RPBE on r²SCAN geometries run on NiSi (Pnma), Fe diffusion by exchange with a vacancy, substitutional on the Ni site, paired with a Ni vacancy, b < a < c setting (remark: not checked against measurements; an upper bound; activation energies built on it missed their lab check) finished: migration barrier Em (∥ [010]) = 2.42 eV, upper bound on the barrier to 3D long-range migration, Em = 2.87 eV, highest transition-state energy among the impurity hops, referenced to the ground-state impurity–vacancy complex = 2.42 eV
transition-state theory on optB88-vdW//r²SCAN+rVV10 run on bare W(110), MoOF4 adsorbed on a full inhibitor layer of butanethiol (bound by BuSH → C4H9* + S* + ½ H2; 2.7 per nm²), 1.48 nm² cell, gas at 10 Pa (remark: not checked against measurements; the inhibitors move aside, over an unknown barrier; with estimated vibrations) finished: common logarithm of the fraction of sites occupied by the intact molecule at equilibrium at 400 °C, disregarding reactions = 0.0
rev-vdW-DF2 run on the reaction NHNH* → NHN* + H* on Mo(110) (remark: this method missed its lab check) finished: forward barrier Ea,fwd, referenced to the adsorbed reactant = 1.17 eV, transition-state energy referenced to the vapour-phase reactant = -2.55 eV
harmonic transition-state theory on rev-vdW-DF2 run on Ta(HI)(NH)I* decomposition to Ta(NH)I* and HI* over the N-terminated (101̄1) facet of epsilon-TaN (remark: this method missed its lab check on barriers) finished: decadic logarithm of the forward rate coefficient in s⁻¹ at 200 °C = 11.1, decadic logarithm of the forward rate coefficient in s⁻¹ at 300 °C = 11.4, decadic logarithm of the forward rate coefficient in s⁻¹ at 400 °C = 11.6, log10 of the reverse reaction rate per site in s⁻¹ at unit coverages and 300 °C = 9.3
PBE0-D3(BJ) run on the gas-phase reaction IrCp(chd) + H2 → IrH(chd) + CpH, chd: 1,3-cyclohexadiene (remark: not checked against measurements; the saddle lies below the separated products; oxidative addition wasn't searched) finished: one-step enthalpic barrier at 298 K, measured from the isolated reactants = 141.2 kJ/mol, entropy of the transition state relative to the separated reactants at 298 K and 1 bar, single step = -106 J/(mol K)
transition-state theory on r²SCAN-D4//PBE0-D3(BJ) run on gas-phase reaction SeEt2 → SeHEt + C2H4 (remark: not checked against measurements) finished: log10 of the high-pressure-limit unimolecular rate constant k∞ in s⁻¹ at 200 °C = -11.6, log10 of the high-pressure-limit unimolecular rate constant k∞ in s⁻¹ at 300 °C = -7.1, log10 of the high-pressure-limit unimolecular rate constant k∞ in s⁻¹ at 400 °C = -3.9
r²SCAN+rVV10 run on clean Cu(111) surface, reaction acetone → C3H5O* + H* (by C-H scission), 0.88 nm² surface unit cell (remark: not checked against measurements) finished: energy change from isolated reactants to adsorbed products, surface annealed = -0.61 eV
r²SCAN-D4//ωB97X-D3(BJ) run on the gas-phase ion-pair formation e⁻ + W(OMe)4 → W(OMe)3⁺ + OCH3⁻ + e⁻ (remark: not checked against measurements) finished: thermodynamic threshold energy at 0 K = 8.12 eV